First-principles data

Within PET-MAD-S 1.6 (machine-learned potential), InRuZrMg (#99) (uniaxial strain ∥ [110]: +3%) is found to have a volume of 19 A^3/atom. GaSc₂N₃ (#71) was studied in PBE, where its hole effective mass (harmonic mean over directions) equals 0.429 m_0.